crystal, system, functional, remark, result
the reaction 2 AlH3(N(CH3)3)(g) + Rh(CH2CHCH2)(CO)2(g) → RhAl(s) + AlH2(CH2CHCH2)(g) + 2 N(CH3)3(g) + 2 CO(g) + 2 H2(g), -, rev-vdW-DF2, "this method missed its lab check, putting depositions too far uphill", "E_elec(products) − E_elec(reactants) -0.17 eV; ΔrG at 200 °C, pi = 1 bar for every gas -2.90 eV; ΔrG at 300 °C, pi = 1 bar for every gas -3.42 eV; ΔrG at 400 °C, pi = 1 bar for every gas -3.93 eV"
isolated slab with 8 metal-atom layers built from bulk P42/nmc ZrO2 in the (100) orientation, "planes indexed using lattice constants 3.6, 3.6, 5.2 Å, after adsorption of 4 H2O on each face of the 37 Å² cell", r2SCAN+rVV10, "this method missed its lab check; rough, as the bare film leaves this phase", total-energy change on adsorption per H2O added to the pristine slab (negative if stabilizing) -1.206 eV
aqueous [Fe(C2H3O2)(H2O)5]⁺ ion, "octahedral, quintet, ligand bound by 1 carboxyl O; ligand, in any protonation state: acetate", B3LYP-D4/C-PCM with 12 explicit outer waters, -, average Fe–O bond distance for coordinated carboxy groups 2.082 Å; mean Fe–O(H2O) bond length 2.193 Å; number of hydrogen bonds donated to outer-sphere water molecules 9; no. of H-bonds accepted from outer H₂O 5
flake-C13 adsorbed on Mo(110), "flake-C13: three fused rings of six bare carbon atoms, around one that they share", rev-vdW-DF2, this method missed its lab check, ΔEf [CH4(g)/H2(g) reference] 16.80 eV